Sn_In point defect in suspended monolayer InSe by rev-vdW-DF2 (remark: a carrier spreads over the cell; a lower bound, as the guest's own compounds aren't counted; not checked against measurements) => formation energy when neutral (In-rich, with Sn from α-Sn) 1.00 eV, formation energy when neutral (Se-rich, with Sn from α-Sn) 0.11 eV
monoclinic zirconia (P21/c), point defect C_O, charge -1, spin 1/2, on the O site with 4 Zr at a mean 2.21 Å, about C1 symmetry, nucleus: Zr with 6 O at 2.07 to 2.32 Å and 1 C at 2.19 Å, 2.19 Å from the atom with the most spin by hybrid DFT (HSE06) (remark: this charge is never the stable one; the isotropic part is numerically unsure by about 3 MHz; the isotropic part lacks core polarization) => principal ⁹¹Zr hyperfine value (smallest in size) -27.7 MHz, principal ⁹¹Zr hyperfine value (middle in size) -30.5 MHz, principal ⁹¹Zr hyperfine value (largest in size) -51.2 MHz
m-Hf0.5Zr0.5O2 (P21/c), film constrained in plane to the (011) net of the polar phase, biaxially strained by +1%, own lowest-energy orientation, alloy modeled by one Hf16Zr16O64 SQS by DFT (LDA) (remark: not checked against measurements) => mean static permittivity (at fixed strain) 20.0, static permittivity normal to the film (at fixed strain, with its long axis in the film's plane and its twofold axis at about 45° to the film's normal) 22.0, mean optical permittivity 5.22, lowest principal static permittivity (at fixed strain) 15.5, middle principal static permittivity (at fixed strain) 21.9, highest principal static permittivity (at fixed strain) 22.7
2×1 reconstruction of the clean Si(001) surface, reaction Si2H6(g) → Si2H5* + H* (dissociative adsorption) at the two atoms of one dimer (bare Ge and bare Ge), 2.36 nm² slab cell by transition-state theory on rev-vdW-DF2//r2SCAN+rVV10 (remark: r2SCAN+rVV10 missed its lab check on barriers) => log10 of the rate constant of crossing the barrier in s⁻¹ (from the adsorbed state, 800 °C) 9.3, log10 of the rate constant of crossing the barrier in s⁻¹ (from the adsorbed state, 1000 °C) 9.7
gaseous SiF2(NMe2), name: (dimethylamido)difluorosilicon by PBE0-D3(BJ)//ωB97X-D3(BJ) (remark: not checked against measurements) => vertical ionization energy 8.27 eV, adiabatic ionization energy 7.21 eV, vertical electron affinity 0.76 eV, adiabatic electron affinity 1.64 eV, anion vertical detachment energy 2.53 eV
β-Si3N4(0001) with surface group densities of 6.0 nm⁻² (OH) and 6.0 nm⁻² (NH), reaction O-H* + Ru(PhEt)(Et-chd) → O-Ru(Et-chd)(PhEt·H)* (Ru(PhEt)(Et-chd) = (1-ethyl-1,4-cyclohexadiene)(ethylbenzene)ruthenium), lateral cell area: 1.50 nm² by ωB97M-V//r2SCAN+rVV10 (remark: r2SCAN+rVV10 missed its lab check on barriers; a lower path may exist; the slab has a lower form) => activation barrier (from the adsorbed state) 1.66 eV, transition-state energy (relative to the separated reactants) 0.64 eV
TS for gas-phase protolytic ligand exchange between MoF6 and (CH3)2NNH2 forming Mo(CH3N(CH3)NH)F5 with release of HF, singlet reaction channel by ωB97X-D3(BJ) => magnitude of the imaginary frequency 859 cm-1, total Hirshfeld charge on the first reactant's atoms -0.45 e
slab of Si(111) whose top-layer atoms are each capped with one H, etch step (*Si)3Si• + SF4(g) → (*Si)3SiF + SF3(g) (the dangling bond taking F from SF4), periodic slab with a lateral area of 1.15 nm² by r2SCAN+rVV10 (remark: a structure isn't fully relaxed) => length of the new Si-F bond in the product 1.62 Å
bare TiN(100), reaction MoCp2H2 → MoH2(C5H5)* + C5H5* (MoCp2H2 = bis(cyclopentadienyl)dihydridomolybdenum) at a full inhibitor layer of bis(dimethylamino)dimethylsilane (bound by SiMe2(NMe2)2 → SiC4H12N* + C2H6N*; 1.1 per nm²), less one molecule per cell,, 1.78 nm² cell by optB88-vdW//r2SCAN+rVV10 (remark: not checked against measurements; a spectator ligand has slipped on or left its metal; an unconfirmed saddle; its electronic state is in doubt) => transition-state energy (relative to the separated reactants) -0.47 eV, activation barrier (from the adsorbed state) 1.50 eV, shift of the transition-state energy by the inhibitor (inhibited less uninhibited surface, each at its best site) 1.48 eV
reduced-density amorphous InGaZnO4 (ρ = 4.75 g cm⁻³), O atom (neighbours Ga at 1.82 Å (which has 4 O), Zn at 1.98 Å (4 O), In at 2.04 Å (5 O); 2.95 Å from the defect) at interstitial H (charge -1; as H on metal; nearest metals In at 1.8 Å, Ga at 2.8 Å, In at 3.1 Å, In at 3.1 Å and Zn at 3.2 Å) by r2SCAN ΔSCF (remark: not checked against measurements; a learned potential made the glass; usually not the lowest form at this charge; without the cell's charged background, about 0.2 eV higher per unit of positive charge) => core-level O 1s binding-energy shift (relative to its element's mean in the defect-free film) -0.71 eV
gaseous WF5(OtBu), name: (tert-butoxo)pentafluorotungsten by ωB97X-D3(BJ) => Hirshfeld charge on the W atom 0.92 e, Hirshfeld charge on each F atom -0.20 e, Hirshfeld charge on the tert-butoxo ligand 0.08 e
an O vacancy with added H and F near the interface of amorphous SiO2 on amorphous InGaZnO4 (model 2), 0.4 Å into the amorphous SiO2 from interface 1 by HISS (remark: one site in one model; includes a wider rearrangement of the stack; not checked against measurements) => binding energy (positive if bound) relative to a free H atom and a free F atom (charge 0 before and after) 7.28 eV
(101) surface of low cristobalite (SiO2) carrying 2.4 Me3SiO and 2.4 OH groups per nm², band of the Si-O stretch of OH bonded to Si (mixed with the motion of the slab's own bonds; 4 modes per cell), lateral cell size 1.6 nm² by DFT (PBEsol) (remark: one of several forms of this termination) => mean length of the stretching bonds 1.630 Å
wurtzite AlN with Ca on 8.33% of the cation sites and Ti on 8.33% of the cation sites, (0001) film at +3% biaxial strain, one quasi-random Al40Ca4Ti4N48 cell, single domain by DFT (LDA) (remark: not checked against measurements) => elastic constant C11 295 GPa, elastic constant C12 116 GPa, elastic constant C13 120 GPa, elastic constant C33 198 GPa, elastic constant C44 113 GPa
single Co adatom on a free-standing pristine 1T-ZrS2 monolayer, where the adatom comes to rest by r2SCAN+rVV10 (remark: the spin state depends on the k-mesh) => Hirshfeld moment of Co 1.89 μB, net spin moment 3 μB
the reaction Ru(acac)2(CO)2* → Ru(acac)2(CO)* + CO* on Ru(0001), acac: acetylacetonate by harmonic transition-state theory on RPBE//rev-vdW-DF2 (remark: the reactant is unbound in this method, so this means little) => log10 of the forward rate constant in s⁻¹ (200 °C) 12.0, log10 of the forward rate constant in s⁻¹ (300 °C) 12.2, log10 of the forward rate constant in s⁻¹ (400 °C) 12.3